TiIrGe (titanium iridium germanide) (Pnma), (210) surface plane; r²SCAN (remark: on (210), O next to Ti, H to Ir and Ti); r2SCAN E_act for H2O_ads dissociation: 0.39 eV; energy of the H2O dissociation transition state with the r2SCAN functional: -0.597 eV
Hf2SnC MAX phase (P63/mmc), (0001) surface; r²SCAN (remark: on the Hf side of (0001), next to Hf); r2SCAN E_act for H2O_ads dissociation: 0.20 eV; r2SCAN energy of H2O fragments coadsorbed on neighboring sites: -4.56 eV; energy of the H2O dissociation transition state with the r2SCAN functional: -0.649 eV
Pr-Ni compound Pr3Ni (Pnma), (010) surface plane; r²SCAN (remark: on (010), next to Pr); r2SCAN E_act for H2O_ads dissociation: 0.11 eV; energy of the H2O dissociation transition state with the r2SCAN functional: -0.765 eV
VFe2B4 (vanadium iron boride) (Immm), (112) surface plane; r²SCAN (remark: on (112), O next to V, H to B, Fe and V); r2SCAN E_act for H2O_ads dissociation: 1.00 eV; activation barrier E_a for dissociative adsorption of H2O(g) calculated with the r2SCAN functional: 0.30 eV; energy of the H2O dissociation transition state with the r2SCAN functional: 0.305 eV
Ti4SnSb (titanium tin antimonide) (I4mm), (001) surface plane; r²SCAN (remark: on the second side of (001), O next to Ti, H to Sn and Ti); r2SCAN E_act for H2O_ads dissociation: 0.92 eV; activation barrier E_a for dissociative adsorption of H2O(g) calculated with the r2SCAN functional: 0.11 eV; energy of the H2O dissociation transition state with the r2SCAN functional: 0.111 eV
Cu-Ag compound Cu2Ag (I4/mmm), (001) surface plane; r²SCAN (remark: on the first side of (001), next to Ag); r2SCAN E_act for H2O_ads dissociation: 1.39 eV; activation barrier E_a for dissociative adsorption of H2O(g) calculated with the r2SCAN functional: 1.14 eV; r2SCAN energy of H2O fragments coadsorbed on neighboring sites: 0.60 eV; energy of the H2O dissociation transition state with the r2SCAN functional: 1.14 eV
Co-Pd compound Co4Pd5 (I4/mmm), (301) surface plane; r²SCAN (remark: on (301), O next to Co, H to Pd); r2SCAN E_act for H2O_ads dissociation: 0.84 eV; activation barrier E_a for dissociative adsorption of H2O(g) calculated with the r2SCAN functional: 0.26 eV; energy of the H2O dissociation transition state with the r2SCAN functional: 0.263 eV
Zr-Zn-Ga compound ZrZn2Ga (P4/mmm), (001) surface plane; r²SCAN (remark: on the ZrGa side of (001), O next to Zr, H to Ga and Zr); r2SCAN E_act for H2O_ads dissociation: 0.68 eV; r2SCAN energy of H2O fragments coadsorbed on neighboring sites: -1.56 eV; energy of the H2O dissociation transition state with the r2SCAN functional: -0.225 eV